First-principles data

| crystal | case | theory | remark | result |
|---|---|---|---|---|
| transition state of the gas-phase oxidative addition IrCp(CO) + H2O → IrHCp(OH)(CO) | triplet PES | ωB97X-D3(BJ) | - | O-H distance (breaking bond) 2.06 Å; O-H Mayer bond order (breaking bond) 0.09; Ir-O distance (forming bond) 2.91 Å; Ir-O Mayer bond order (forming bond) 0.18; Ir-H distance (forming bond) 1.61 Å; Ir-H Mayer bond order (forming bond) 0.84 |
| gas-phase reaction CuCl(vtms) → CuCl + SiMe3(vinyl) | vtms: vinyltrimethylsilane | a collision-limit estimate on ωB97M(2)//PBE0-D3(BJ) | not checked against measurements | log10 of an upper bound on the high-pressure rate constant in s⁻¹ (200 °C) -4.2; log10 of an upper bound on the high-pressure rate constant in s⁻¹ (300 °C) -0.3; log10 of an upper bound on the high-pressure rate constant in s⁻¹ (400 °C) 2.4 |